{"formula": "orthorhombic Pd4 Sr2 Zn5", "sg": "No. 69", "case": "neutral vacancy on the Zn sublattice (site 2 of 3), supercell size: 33 atoms", "xc": "HSE", "mean density of states in a window of roughly ±0.4 eV centred on E_F [states/eV per atom]": 0.260}
{"formula": "trigonal Al1 Ba3 O9 Sn2", "sg": "No. 164", "case": "neutral vacancy on the O sublattice (next to 2 Sn), supercell size: 30 atoms", "xc": "HSE", "mean density of states in a window of roughly ±0.4 eV centred on E_F [states/eV per atom]": 0.000}
{"formula": "Co2PtCu4Al3", "sg": "P3m1", "case": "neutral Cu-on-Co antisite (11-fold site), 30-atom cell", "xc": "r2SCAN+rVV10", "mean density of states in a window of roughly ±0.4 eV centred on E_F [states/eV per atom]": 0.451, "spin polarization P close to the Fermi level [%]": -20.48, "total magnetic moment per cell [Bohr magnetons]": 8.308, "largest on-site spin moment [Bohr magnetons]": 1.821}
{"formula": "tetragonal Co5 Ni1 Se8", "sg": "No. 119", "case": "neutral vacancy on the Co sublattice (6-fold site), supercell size: 28 atoms", "xc": "r²SCAN", "mean density of states in a window of roughly ±0.4 eV centred on E_F [states/eV per atom]": 0.599}
{"formula": "tetragonal Ir9 V2 Zn1", "sg": "No. 123", "case": "vanadium-site Cr, 1 of 8 replaced", "xc": "HSE12s", "mean density of states in a window of roughly ±0.4 eV centred on E_F [states/eV per atom]": 0.525}
{"formula": "SnSi3C2Ge2", "sg": "P3m1", "xc": "PBEsol+D3", "mean density of states in a window of roughly ±0.4 eV centred on E_F [states/eV per atom]": 0.119}
{"formula": "tetragonal Ga3 La1 Zn1", "sg": "No. 107", "case": "Ga-site Li (5-fold site), 1 of 15 replaced", "xc": "HSE", "mean density of states in a window of roughly ±0.4 eV centred on E_F [states/eV per atom]": 0.244}
{"formula": "monoclinic Al6 Cu1 Pd5", "sg": "No. 10", "xc": "vdW-DF-cx", "mean density of states in a window of roughly ±0.4 eV centred on E_F [states/eV per atom]": 0.263}
{"formula": "A15 triniobium aluminide", "sg": "No. 223", "case": "Al-site Rh, 1 of 8 replaced", "xc": "HISS", "mean density of states in a window of roughly ±0.4 eV centred on E_F [states/eV per atom]": 0.837}
{"formula": "monoclinic Sb6 Sc1 Y5", "sg": "No. 12", "case": "neutral vacancy on the Y sublattice (site 1 of 3), supercell size: 36 atoms", "xc": "HSE", "mean density of states in a window of roughly ±0.4 eV centred on E_F [states/eV per atom]": 0.212}
{"formula": "AuCu2GaTe4", "sg": "I-42m", "xc": "optPBE-vdW", "mean density of states in a window of roughly ±0.4 eV centred on E_F [states/eV per atom]": 0.537}
{"formula": "trigonal Hf6 Ni1 Te2", "sg": "No. 157", "case": "Te-site P, 1 of 6 replaced", "xc": "AM05", "mean density of states in a window of roughly ±0.4 eV centred on E_F [states/eV per atom]": 0.644}
{"formula": "tetragonal O6 Re1 Sr2 Zn1", "sg": "No. 87", "xc": "r²SCAN", "mean density of states in a window of roughly ±0.4 eV centred on E_F [states/eV per atom]": 0.302, "spin polarization P close to the Fermi level [%]": 91.93, "largest on-site spin moment [Bohr magnetons]": 0.802}
{"formula": "tetragonal As16 Au1 Ca8 Mg4 Pd11", "sg": "No. 119", "xc": "HSE", "mean density of states in a window of roughly ±0.4 eV centred on E_F [states/eV per atom]": 0.303}
{"formula": "Mo2GeSi3", "sg": "P4mm", "xc": "HSE", "mean density of states in a window of roughly ±0.4 eV centred on E_F [states/eV per atom]": 0.063}
{"formula": "monoclinic B1 In4 Sb5", "sg": "No. 8", "case": "neutral interstitial O atom, supercell size: 30 atoms", "xc": "r²SCAN", "mean density of states in a window of roughly ±0.4 eV centred on E_F [states/eV per atom]": 0.019}
{"formula": "tetragonal S1 Sc12 Se15 Y2", "sg": "No. 115", "xc": "r²SCAN", "mean density of states in a window of roughly ±0.4 eV centred on E_F [states/eV per atom]": 0.434}
{"formula": "hexagonal Au3 Cu2 Zn3", "sg": "No. 189", "case": "Au-site Ga, 1 of 9 replaced", "xc": "HSE", "mean density of states in a window of roughly ±0.4 eV centred on E_F [states/eV per atom]": 0.235}
{"formula": "Ti3VN4", "sg": "Cmmm", "case": "Mo substituting for V, 1 in 4", "xc": "r²SCAN", "mean density of states in a window of roughly ±0.4 eV centred on E_F [states/eV per atom]": 0.468}
{"formula": "tetragonal Al1 Nb2 Ta1", "sg": "No. 123", "case": "Ta-site Zr, 1 of 8 replaced", "xc": "HSE", "mean density of states in a window of roughly ±0.4 eV centred on E_F [states/eV per atom]": 0.524}
{"formula": "tetragonal Pt9 Sc2 Zn1", "sg": "No. 123", "case": "neutral vacancy on the Sc sublattice, supercell size: 24 atoms", "xc": "r2SCAN+SOC", "mean density of states in a window of roughly ±0.4 eV centred on E_F [states/eV per atom]": 0.773}
{"formula": "PtAgCuAl9", "sg": "P4mm", "case": "Ga substituting for Al (site 9 of 9), 1 in 36", "xc": "GGA-PBEsol", "mean density of states in a window of roughly ±0.4 eV centred on E_F [states/eV per atom]": 0.303}
{"formula": "cubic Co4 Hf1 V1", "sg": "No. 216", "xc": "GGA-PBEsol", "mean density of states in a window of roughly ±0.4 eV centred on E_F [states/eV per atom]": 1.613, "spin polarization P close to the Fermi level [%]": -11.97, "largest on-site spin moment [Bohr magnetons]": 0.436}
{"formula": "tetragonal Cr5 Rh1", "sg": "No. 123", "case": "Cr-site Mo (13-fold site), 1 of 20 replaced", "xc": "r²SCAN", "remark": "doubtful", "mean density of states in a window of roughly ±0.4 eV centred on E_F [states/eV per atom]": 0.606, "spin polarization P close to the Fermi level [%]": 65.64, "total magnetic moment per cell [Bohr magnetons]": 12.45, "largest on-site spin moment [Bohr magnetons]": 2.908}